First-principles data

Compound	Case	Method	Remark	C_Q(⁶⁷Zn) [MHz]
a-InGaZnO₄	Zn atom (bonded to 3 O and 1 H; to 4 O without the defect; 1.87 Å from the defect) at an O vacancy holding one H (charge -1; as H on metal; the missing O was bonded to 1 In, 1 Ga and 2 Zn; nearest metals Ga at 1.7 Å, Zn at 2.0 Å, Zn at 2.4 Å, In at 3.1 Å and Ga at 3.2 Å)	LAK on r²SCAN geometries	such values missed their lab check; a learned potential made the glass; it may ionize in a larger cell; metals trap two of the electrons, and in HSE06 such forms are almost never as stable as charge +1; the sign means little, as η is near 1	8.7